Calculated properties

| Formula | Symmetry | System | Method | Remark | Result |
|---|---|---|---|---|---|
| amorphous oxide with a metal composition of In:Ga:Zn = 4:2:3 | - | O atom (bonded to 2 In, 1 Ga and 1 Zn at 1.95 to 2.34 Å), non-defective cell, melt-quench realization 6 | HSE06 on r2SCAN geometries | such values missed their lab check; a learned potential made the glass | ¹⁷O quadrupole coupling constant (C_Q) 2.36 MHz |
| clean Co(0001) surface | - | reaction Ru(EtCp)2 → C14H17Ru* + H* (by C-H scission; Ru(EtCp)2 = bis(ethylcyclopentadienyl)ruthenium) at a full inhibitor layer of acetylacetone (enol) (bound by Hacac → C5H7O2* + ½ H2; 2.7 per nm²), less one molecule per cell,, surface cell area 1.47 nm² | optB88-vdW//r2SCAN+rVV10 | not checked against measurements; the inhibitors move aside, over an unknown barrier | ΔE$_{rxn}$ (separated reactants → adsorbed products) -0.74 eV |
| gas-phase dissociative electron attachment e⁻ + SnMe3(SiH3) → SnMe2(SiH3)⁻ + CH3 | - | - | r2SCAN-D4//ωB97X-D3(BJ) | not checked against measurements | 0 K thermochemical limit for the reaction 0.76 eV |
| rutile TiO$_2$ | - | Fe on the Ti site (Fe$_\text{Ti}$), charge +2, spin 2, about Cs symmetry, nucleus: Fe with 6 O at 1.76 to 1.91 Å, part of the defect and with the most spin | PBEsol on HSE06 geometries | - | Voronoi atomic spin population ρ 2.173 electrons |
| bare Ru(0001) | - | reaction HfCp(NMe2)3 → C11H22HfN3* + H* (by C-H scission; HfCp(NMe2)3 = (cyclopentadienyl)tris(dimethylamido)hafnium) at a full inhibitor layer of butylphosphonic acid (bound by BuPO3H2 → PC4H10O3* + ½ H2; 5.7 per nm²), less one molecule per cell,, 1.57 nm² cell, gas at 10 Pa | transition-state theory on r2SCAN+rVV10 | not checked against measurements; from a constrained structure, not a true saddle; the final products' energy is unknown; the reference layer relaxed to a lower form; with estimated vibrations | common logarithm of the net per-site reaction rate in s⁻¹ at 150 °C, competition from other reactions ignored -55.1; common logarithm of the net per-site reaction rate in s⁻¹ at 250 °C, competition from other reactions ignored -45.9; common logarithm of the net per-site reaction rate in s⁻¹ at 350 °C, competition from other reactions ignored -39.6 |
| Si | Fd$\bar{3}$m, cubic | interstitial K at the Lomer edge dislocation, Burgers vector 1/2⟨110⟩, line along ⟨110⟩, glide plane (001), core structure: 5/7 ring, one defect per 15.4 Å of line | HSE06 on r2SCAN geometries | the same calculation in r2SCAN missed its lab check; the crystal between the cell's cores is strongly sheared | dislocation binding energy for a Fermi level 0.23 eV above the valence band maximum, positive if attractive 3.51 eV; dislocation binding energy for a Fermi level 0.93 eV above the valence band maximum, positive if attractive 3.40 eV |
| amorphous HfO2 with 6.7 OH per nm² | - | reaction O-H* + HfI4 → O-HfI3* + HI at a full inhibitor layer of butanethiol (bound by BuSH + OH* → C4H9S* + H2O; 3.3 per nm²), less one molecule per cell,, 1.19 nm² cell, gas at 10 Pa | transition-state theory on ωB97M-V//r2SCAN+rVV10 | not checked against measurements; an unconfirmed saddle; one patch of a glass that a learned potential made; with estimated vibrations | Arrhenius E$_a$ of the reaction from the adsorbed state at 250 °C 0.83 eV; log10(k/s⁻¹) from the adsorbed state at 250 °C 5.1; log k$_b$ (base 10, backward reaction, s⁻¹) at 250 °C 11.5; log10 of the probability of reaction per gas-surface collision at 250 °C 0.0 |
| single Ru adatom at a triangular-microfacet step edge (B step) on the (111) face of Cu | - | - | transition-state theory on RPBE with r2SCAN+rVV10's prefactor | the same calculation in r2SCAN+rVV10 missed its lab check on barriers; the adatom is metastable, as it's lower once it enters or rearranges the surface | step-edge diffusion hop rate per path along the lower side of the step at 25 °C 270000 s⁻¹; step-edge diffusion hop rate per path along the lower side of the step at 100 °C 6.8e+06 s⁻¹; step-edge diffusion hop rate per path along the lower side of the step at 250 °C 2.7e+08 s⁻¹; step-edge diffusion hop rate per path along the lower side of the step at 400 °C 2.1e+09 s⁻¹ |